ordered Hf0.75Zr0.25O2 (Amm2, orthorhombic), -0.5% uniaxial strain along [001] by DFT (PBE) => longest distance from O to its first shell of neighbours 2.081 Å, mean transverse strain 0.049 %
Ba2LaCu3O7 (Pmmm, orthorhombic), at 2.5 GPa by DFT (r2SCAN) => longest distance from O to its first shell of neighbours 1.971 Å, change in volume -1.923 %